Computed values

When a neutral V_Al center in Al1 Cr1 Pt2 in P4/mmm (periodic cell with 32 atoms) is calculated with MS1, the density of states within about 0.4 eV of the Fermi level is 0.504 states/eV per atom, the spin polarisation near the Fermi level is 38.20 %, the net spin moment of the cell is 30.15 μB and the largest spin moment on one atom is 3.417 μB.
We ran r²SCAN on Au2Cu in Pnma and found that its density of states within about 0.4 eV of the Fermi level is 0.291 states/eV per atom.
We ran r²SCAN on a neutral W_Mo center in Mo1 N3 W2 in C2 (periodic cell with 36 atoms) and found that its density of states within about 0.4 eV of the Fermi level is 0.523 states/eV per atom.
We ran r²SCAN on a neutral V_C center (next to 2 Ta and 4 Zr) in C3 Ta2 Zr1 in I4/mmm (periodic cell with 30 atoms) and found that its density of states within about 0.4 eV of the Fermi level is 0.284 states/eV per atom.
We ran GGA-PBEsol on Cu2ZnGaTe4 in I-42m and found that its density of states within about 0.4 eV of the Fermi level is 0.419 states/eV per atom.
We ran GGA-PBEsol on a S_O center (4-fold site) in O2 Pb1 in Pnma (12.5% S doping) (remark: doubtful: the average over energy may be far from the value at the Fermi level itself, and can even change the other way) and found that its density of states within about 0.4 eV of the Fermi level is 0.160 states/eV per atom.
We ran SOGGA on a Sb_S center (site 6 of 6) in S3 Se1 Ta1 W1 in Pm (1 out of 12) (remark: doubtful: the cells may differ in a second way, such as a distortion that only some of them made, so their differences needn't come from the stated change) and found that its density of states within about 0.4 eV of the Fermi level is 0.457 states/eV per atom.
When a Zn_Nb center (12-fold site) in B2 Nb3 in P4/mbm (1 out of 18) is calculated with r²SCAN+SOC, the density of states within about 0.4 eV of the Fermi level is 0.314 states/eV per atom.
We ran r²SCAN+rVV10 on Cr1 Cu2 S8 Ti3 in R-3m (remark: not the ground state) and found that its density of states within about 0.4 eV of the Fermi level is 0.372 states/eV per atom and its largest spin moment on one atom is 2.800 μB.
We ran HSE on a neutral La vacancy (next to 2 As and 4 Se) in La2AsSe in P4/mmm (32-atom cell) and found that its density of states within about 0.4 eV of the Fermi level is 0.262 states/eV per atom.
When a neutral V_Au center in Au1 Pd1 Rh1 Zr1 in Pmmm (periodic cell with 32 atoms) is calculated with r²SCAN (remark: doubtful: the average over energy may be far from the value at the Fermi level itself, and can even change the other way), the density of states within about 0.4 eV of the Fermi level is 0.142 states/eV per atom.
We ran HSE on Bi1 La1 Y1 in P4/nmm and found that its density of states within about 0.4 eV of the Fermi level is 0.666 states/eV per atom.
We ran HSE on a Si_Ga center (8-fold site) in Co4 Ga3 Mg1 in R-3m (1 out of 12) and found that its density of states within about 0.4 eV of the Fermi level is 0.166 states/eV per atom.
When a neutral V_Ge center in Ge3 La4 in I-43d (periodic cell with 28 atoms) is calculated with M11-L (remark: doubtful), the density of states within about 0.4 eV of the Fermi level is 0.772 states/eV per atom.
When Ti substituting for Ta in TaNbW4 in P-3m1 (1 in 6) is calculated with HSE, the density of states within about 0.4 eV of the Fermi level is 0.463 states/eV per atom.
We ran r²SCAN on ordered In0.5Ga0.5Al5N5As in P1 and found that its density of states within about 0.4 eV of the Fermi level is 0.031 states/eV per atom and its energy of mixing from GaAl5N5As and InAl5N5As in the Cm structure is -0.106 meV/atom.
When Y2V2O7 in Fd-3m is calculated with LDA, the density of states within about 0.4 eV of the Fermi level is 0.492 states/eV per atom, the spin polarisation near the Fermi level is 95.71 % and the largest spin moment on one atom is 0.977 μB.
When a Sr_La center in Ga5 La1 Pd1 in P4/mmm (1 out of 4) is calculated with r²SCAN, the density of states within about 0.4 eV of the Fermi level is 0.380 states/eV per atom.
We ran r²SCAN+SOC on a Rh_Sn center (6-fold site) in Pt2 Sn3 in P63/mmc (5.56% Rh doping) and found that its density of states within about 0.4 eV of the Fermi level is 0.370 states/eV per atom.
We ran GGA-PBEsol on a neutral V vacancy in NbVAl2 in P4/mmm (32-atom cell) and found that its density of states within about 0.4 eV of the Fermi level is 0.633 states/eV per atom.
We ran r²SCAN on a Mo_W center in Ta6 Ti1 W1 in Pm-3 (1 out of 4) and found that its density of states within about 0.4 eV of the Fermi level is 0.922 states/eV per atom.
When C1 Si3 Sn1 in R3m is calculated with optB88-vdW, the density of states within about 0.4 eV of the Fermi level is 0.142 states/eV per atom.
When a neutral Cu vacancy (12-fold site) in Ag7Cu3 in R-3m (40-atom cell) is calculated with r²SCAN, the density of states within about 0.4 eV of the Fermi level is 0.272 states/eV per atom.
We ran r²SCAN+SOC on Ge1 La1 Zr1 in I4/mmm and found that its density of states within about 0.4 eV of the Fermi level is 1.188 states/eV per atom.
When ordered LaFeGe0.5Si0.5 in P4mm is calculated with vdW-DF-C09, the density of states within about 0.4 eV of the Fermi level is 0.917 states/eV per atom.
When a neutral V_P center in P1 Pt3 Sr1 in Pm (periodic cell with 30 atoms) is calculated with v2-sregTM, the density of states within about 0.4 eV of the Fermi level is 0.378 states/eV per atom.
We ran GGA-PBEsol on a neutral V_Ni center (next to 3 Ir and 9 Ni) in Ir1 Ni5 in P-62m (periodic cell with 36 atoms) and found that its density of states within about 0.4 eV of the Fermi level is 1.529 states/eV per atom, its spin polarisation near the Fermi level is -40.86 %, its net spin moment of the cell is 23.06 μB and its largest spin moment on one atom is 0.752 μB.
We ran HSEsol on a K_La center (next to 2 Ge and 1 In) in Ge1 In1 La4 in P21/m (1 out of 16) and found that its density of states within about 0.4 eV of the Fermi level is 0.798 states/eV per atom.
When a Ge_Al center (11-fold site) in δ-Pd2Al3 (1 out of 27) is calculated with r²SCAN+SOC, the density of states within about 0.4 eV of the Fermi level is 0.223 states/eV per atom.
We ran LDA on a neutral V_Zn center in Ca2 Pd3 Zn1 in R-3m (periodic cell with 24 atoms) and found that its density of states within about 0.4 eV of the Fermi level is 0.377 states/eV per atom.
We ran r²SCAN on a neutral Pd_i center in Al1 Pd3 Zn2 Zr3 in Amm2 (periodic cell with 27 atoms) and found that its density of states within about 0.4 eV of the Fermi level is 0.570 states/eV per atom.
We ran mBEEF on a neutral V_Hf center in C3 Hf1 Ti2 in I4/mmm (periodic cell with 30 atoms) and found that its density of states within about 0.4 eV of the Fermi level is 0.234 states/eV per atom.